Computed values

F-terminated α-cristobalite SiO<sub>2</sub>(101) (4.9 F nm⁻²), etch step (*O)2SiF2 + HF(g) → (*O)SiF3 + *OH (HF breaking the Si-O back bond; once the site has reacted with 1 HF), supercell cross-section 1.63 nm² | HSE06-D3(BJ)//r2SCAN+rVV10 | calculated E<sub>g</sub> of the thin slab before reaction, surface states included 8.18 eV | highest occupied level of the slab relative to the vacuum level before reaction -10.19 eV | slab LUMO energy vs. vacuum before the reaction step -2.01 eV | calculated thin-slab bandgap (transition state, surface states included) 8.15 eV | calculated thin-slab band gap including surface states with the products adsorbed 8.07 eV
amorphous InGaZnO4 (cooled at 3 K/ps), O atom (neighbours Ga at 1.91 Å (which has 4 O), In at 2.20 Å (4 O), In at 2.22 Å (6 O), In at 2.25 Å (5 O); 2.92 Å from the defect) at an O vacancy holding two H (charge 0; as two H on metals; the missing O was bonded to 3 Ga; nearest metals Ga at 1.6 Å, Ga at 2.1 Å, Ga at 2.8 Å, Ga at 2.9 Å and Zn at 3.3 Å) | HSE06 on r2SCAN geometries (remark: such values missed their lab check; a learned potential made the glass; includes a lasting rearrangement of the glass; the sign means little, as η is near 1) | NQCC C_Q for ¹⁷O 2.57 MHz | electric-field-gradient (EFG) asymmetry η 0.99